At the r²SCAN+rVV10 level, the band of the antisymmetric C-H stretch of CH3 bonded to Si (4 modes per cell) at the reacting site after the step O-H* + O-SiMe2(NMe2)* → (O)2SiMe2* + HNMe2 (earlier: SiMe2(NMe2)2 binds at O-H and loses NMe2 as HNMe2) on amorphous SiO2 with a surface OH density of 4.1 nm⁻² (1.5 nm² cell) (remark: one small patch, and a learned potential made the glass; the product may have lower forms) shows a d_avg of the bonds involved in the stretching mode of 1.093 Å and a Cartesian harmonic force constant k coupling the two atoms along their bond of 30.4 eV/Å².
According to rev-vdW-DF2, the band of the symmetric Ge-H stretch of GeH3 bonded to Ge (one mode per cell) at the reacting site before the step GeH3* → GeH* + H2(g) (at the two atoms of one dimer (Ge-GeH3 and Ge-H)) on Si(001)-(2×1) surface terminated with hydrogen except at the reaction site (2.4 nm² cell) has a d_avg of the bonds involved in the stretching mode of 1.541 Å.